{"compound": "Cs5H4F", "space_group": "C2/m", "method": "HSE06 hybrid DFT", "theoretical smallest direct gap [eV]": 3.634}
{"compound": "CdCl3", "space_group": "C2", "method": "HSE06 hybrid DFT", "theoretical smallest direct gap [eV]": 4.361}
{"compound": "rubidium niobium selenide (Rb3NbSe4)", "space_group": "I-43m", "method": "TPSSh", "theoretical smallest direct gap [eV]": 2.560}
{"compound": "indium gallium aluminum phosphide (InGaAl3P5)", "space_group": "Imm2", "system": "-1% (001) biaxial strain", "method": "HSE06 hybrid DFT", "theoretical smallest direct gap [eV]": 2.327}
{"compound": "lithium tantalum oxide (Li7TaO6)", "space_group": "R3", "system": "under uniaxial strain of -1.2% in the [0001] direction", "method": "AM05", "theoretical smallest direct gap [eV]": 4.686}
{"compound": "In2Ga2S5Se", "space_group": "C2", "system": "-4.5% strain along the [100] axis, no transverse cell relaxation", "method": "SCAN0", "theoretical smallest direct gap [eV]": 2.392}
{"compound": "rhombohedral BiFeO3", "system": "-2% (0001) biaxial strain", "method": "PBEsol0", "theoretical smallest direct gap [eV]": 4.391, "largest spin moment on one atom [μB]": 4.024, "energy relative to the unstrained cell [meV/atom]": 10.83, "mean in-plane stress, positive in tension [GPa]": -7.283, "experiment": "unstrained BiFeO3 (R3c): ordered moment = 3.75 μB (for Fe)"}
{"compound": "Hf3Zr2S6Se4", "space_group": "P3m1", "method": "HISS", "theoretical smallest direct gap [eV]": 1.833}
{"compound": "BaScGeF", "space_group": "P4/nmm", "system": "+2% biaxial strain in the (110) plane", "method": "DD-r2SCANH", "theoretical smallest direct gap [eV]": 1.658}
{"compound": "CsMgSbBr6", "space_group": "P312", "system": "under 1.5 GPa", "method": "DFT (PBEsol)", "theoretical smallest direct gap [eV]": 2.776}
{"compound": "C2H6Zn", "space_group": "P2_1/c", "method": "HSE06+D3", "theoretical smallest direct gap [eV]": 5.761}
{"compound": "Al4SbN3", "space_group": "P2_1", "method": "HSE06 hybrid DFT", "theoretical smallest direct gap [eV]": 2.503}